First-principles data

amorphous SiO<sub>2</sub> on an amorphous InGaZnO<sub>4</sub> substrate (structural model 2), Al on Ga's site with added H (charge +1; 6.3 Å into the amorphous InGaZnO4 from the interface; nearest its centre are O at 1.1 Å, H at 1.3 Å and Al at 1.3 Å) in a stack
functional: PBEsol on HSE06 geometries
remark: atoms' shifts narrowly missed their lab check; one small model of the interface; includes a wider rearrangement of the stack
defect-induced initial-state ΔE<sub>B</sub>(O 1s) for one atom at a distance of 3.0 Å from the defect center: -0.30 eV
defect-induced initial-state ΔE<sub>B</sub>(Ga 2p) for one atom at a distance of 3.0 Å from the defect center: 0.06 eV
change in O 1s binding energy on introducing the defect (initial-state model, 2-atom average at 3.1 Å from the defect centre): 0.03 eV
defect-induced initial-state ΔE<sub>B</sub>(Ga 2p) for one atom at a distance of 3.1 Å from the defect center: 0.07 eV
defect-induced initial-state ΔE<sub>B</sub>(O 1s) for one atom at a distance of 3.3 Å from the defect center: 0.02 eV
defect-induced initial-state ΔE<sub>B</sub>(O 1s) for one atom at a distance of 3.5 Å from the defect center: 0.15 eV

amorphous HfO<sub>2</sub>/amorphous InGaZn<sub>4</sub>O<sub>7</sub> heterostructure, O vacancy with added 2 H (charge +2; 1.4 Å into the amorphous InGaZn4O7 from the interface; nearest its centre are H at 1.2 Å, H at 1.7 Å and O at 2.0 Å) in a stack
functional: PBEsol on HSE06 geometries
remark: atoms' shifts narrowly missed their lab check; one small model of the interface; includes a wider rearrangement of the stack; atoms move off their sites
defect-induced O 1s BE shift without final-state effects (one atom 4.2 Å from the defect center, higher signed value of the 2 site types there): 0.38 eV

a-HfO<sub>2</sub> on monolayer MoS<sub>2</sub>, O vacancy (charge 0; 5.1 Å into the amorphous HfO2 from the interface; nearest its centre are Hf at 2.0 Å, Hf at 2.1 Å and Hf at 2.2 Å) in a stack
functional: PBEsol on HSE06+D3(BJ) geometries
remark: atoms' shifts narrowly missed their lab check; one small model of the interface
defect-induced initial-state O 1s binding-energy shift for one atom 2.6 Å from the defect center (lower-valued of 2 site types at that distance): 0.11 eV
defect-induced O 1s BE shift without final-state effects (one atom 2.6 Å from the defect center, higher signed value of the 2 site types there): 0.17 eV
defect-induced initial-state ΔE<sub>B</sub>(O 1s) for one atom at a distance of 2.7 Å from the defect center: 0.08 eV
defect-induced initial-state ΔE<sub>B</sub>(O 1s) for one atom at a distance of 2.8 Å from the defect center: 0.09 eV
defect-induced initial-state ΔE<sub>B</sub>(O 1s) for one atom at a distance of 3.2 Å from the defect center: 0.03 eV
defect-induced initial-state ΔE<sub>B</sub>(O 1s) for one atom at a distance of 3.3 Å from the defect center: -0.06 eV

a-Al<sub>2</sub>O<sub>3</sub> on monolayer MoS<sub>2</sub>, O dangling bond (backed by two Al) with F in place of the O (charge 0; 2.0 Å into the amorphous Al2O3 from the interface; nearest its centre are F at 0.0 Å, Al at 1.8 Å and Al at 2.0 Å) in a stack
functional: PBEsol on HSE06+D3(BJ) geometries
remark: atoms' shifts narrowly missed their lab check; one small model of the interface
defect-induced initial-state ΔE<sub>B</sub>(O 1s) for one atom at a distance of 3.5 Å from the defect center: 0.00 eV
defect-induced initial-state ΔE<sub>B</sub>(O 1s) for one atom at a distance of 3.6 Å from the defect center: 0.07 eV
defect-induced initial-state ΔE<sub>B</sub>(S 2p) for one atom at a distance of 3.7 Å from the defect center: -0.09 eV
defect-induced initial-state ΔE<sub>B</sub>(Al 2p) for one atom at a distance of 3.8 Å from the defect center: 0.00 eV

a-Al<sub>2</sub>O<sub>3</sub> on monolayer WSe<sub>2</sub>, O dangling bond (backed by one Al) (charge -1; 1.4 Å into the amorphous Al2O3 from the interface; nearest its centre are O at 0.0 Å, H at 1.6 Å and Al at 1.7 Å) in a stack
functional: PBEsol on HSE06+D3(BJ) geometries
remark: atoms' shifts narrowly missed their lab check; one small model of the interface; includes a wider rearrangement of the stack; a bond of the stack has broken
defect-induced initial-state ΔE<sub>B</sub>(O 1s) for one atom at a distance of 3.6 Å from the defect center: -0.48 eV
defect-induced initial-state ΔE<sub>B</sub>(O 1s) for one atom at a distance of 3.7 Å from the defect center: -0.50 eV

amorphous HfO<sub>2</sub>/amorphous InGaZnO<sub>4</sub> heterostructure, Ga vacancy with added 2 H (charge -1; 4.0 Å into the amorphous InGaZnO4 from the interface; nearest its centre are In at 0.4 Å, O at 2.0 Å and O at 2.1 Å) in a stack
functional: PBEsol on HSE06 geometries
remark: atoms' shifts narrowly missed their lab check; one small model of the interface; includes a wider rearrangement of the stack; the passivant doesn't stay bonded at the defect
defect-induced O 1s BE shift without final-state effects (one atom 5.4 Å from the defect center, higher signed value of the 2 site types there): -0.04 eV

Mo(110)/a-SiO<sub>2</sub>/Mo(110) stack with 1.8 extra O atoms per nm², La on Si's site (3.9 Å into the amorphous SiO2 from the electrode's outer plane; nearest its centre are La at 0.0 Å, O at 2.2 Å and O at 2.2 Å) in a stack
functional: PBEsol on r2SCAN geometries
remark: atoms' shifts narrowly missed their lab check; one small model of the interface; the stack has a lower, rebuilt form; includes a wider rearrangement of the stack; atoms move off their sites
defect-induced initial-state O 1s binding-energy shift for one atom 2.2 Å from the defect center (lower-valued of 2 site types at that distance): -1.77 eV
defect-induced O 1s BE shift without final-state effects (one atom 2.2 Å from the defect center, higher signed value of the 2 site types there): -1.64 eV
defect-induced initial-state ΔE<sub>B</sub>(O 1s) for one atom at a distance of 2.3 Å from the defect center: -1.63 eV
change in O 1s binding energy on introducing the defect (initial-state model, 2-atom average at 2.7 Å from the defect centre): 0.35 eV
defect-induced initial-state ΔE<sub>B</sub>(O 1s) for one atom at a distance of 3.0 Å from the defect center: 0.41 eV
defect-induced initial-state ΔE<sub>B</sub>(Si 2p) for one atom at a distance of 3.1 Å from the defect center: -0.97 eV